Calculated properties

* ZrPd6Au2 [C2/m]: HSE (remark: doubtful: it includes the strain energy of another functional's geometry) E_f -0.52 eV per atom
* Cs4Ta3BiO12 [Im-3m]: r²SCAN E_f -2.26 eV per atom
* Be3Zn2CdSe3Te3 [P31m]: MACE-MPA-0 (machine-learned potential) E_f -0.55 eV per atom
* VNbO4 [C2/c]: r2SCAN+D3(BJ)-ATM E_f -2.76 eV per atom
* AlInGa3P5 [Cm]: r²SCAN E_f -0.52 eV per atom
* RbLi2BiCl6 [R-3]: HSE E_f -1.63 eV per atom
* CoAl3 [P4_2/mnm]: r²SCAN E_f -0.35 eV per atom [expt.: CoAl3 (phase not stated): formation enthalpy = -36.4 kcal/mol (298 K)]
* Ta4Ru [I4/m]: PET-OMAD-S (machine-learned potential) E_f -0.19 eV per atom
* Ti4Nb3WCu4 [I4mm]: GGA-PBEsol E_f -0.10 eV per atom
* RbK2Br3 [P1]: r2SCAN+D4 E_f -2.08 eV per atom
* NaNiO2 (sodium nickelate) [Pmmn]: LDA (remark: doubtful: it includes the strain energy of another functional's geometry) E_f -1.37 eV per atom
* Cu2AlGaSe2Te2 [C2]: AM05 (remark: doubtful: it includes the strain energy of another functional's geometry) E_f -0.34 eV per atom
* Fe6GaGe [Fm-3m]: GGA-PBEsol E_f -0.14 eV per atom
* ZrNiSi [P63mc]: GGA-PBEsol E_f -0.93 eV per atom
* CaGa4 [C2/m]: r²SCAN E_f -0.42 eV per atom
* HfTaVC2 [R3m]: HSE (remark: doubtful: it includes the strain energy of another functional's geometry) E_f -0.67 eV per atom
* ScAsTe [Pnma]: r²SCAN E_f -1.12 eV per atom
* Mg3CdB8 [P6/mmm]: HSE (remark: doubtful: it includes the strain energy of another functional's geometry) E_f 0.05 eV per atom
* Ba3SrSnS5 [Cm]: LDA E_f -1.89 eV per atom
* Rb4Al5In [Imm2]: PET-OMat-S (machine-learned potential) E_f 0.04 eV per atom
* Be8HfZr3 [Fmmm]: PET-OMAD-S (machine-learned potential) E_f -0.16 eV per atom
* SrSb2 [P21/m]: PET-MAD-S 1.6 (machine-learned potential) E_f -0.82 eV per atom
* Ca5Ir3S4O8 [Amm2]: r²SCAN (remark: doubtful) E_f -1.69 eV per atom
* Cu2C3S3 [P-1]: LDA (remark: doubtful: it includes the strain energy of another functional's geometry) E_f 0.00 eV per atom
* NiRh3Al8 [Pm-3m]: GGA-PBEsol E_f -0.59 eV per atom
* Sn5Si [Cmc21]: r²SCAN E_f 0.16 eV per atom
* Ca3CuIn3Si2 [P-62m]: PET-OMat-S (machine-learned potential) E_f -0.39 eV per atom
* Bi2Sb2Te3 [R-3m]: GGA-PBEsol E_f -0.09 eV per atom
* Zn4Hg4SeSTe6 [Cm]: PET-OMat-S (machine-learned potential) E_f -0.30 eV per atom
* W4PtCuAl10 [I4/mmm]: SOGGA E_f -0.12 eV per atom
* Au2Sn3 [R-3c]: r2SCAN+D3(BJ) (remark: doubtful: it includes the strain energy of another functional's geometry) E_f -0.08 eV per atom
* ThZr2O6 [C2/m]: GGA-PBEsol E_f -3.59 eV per atom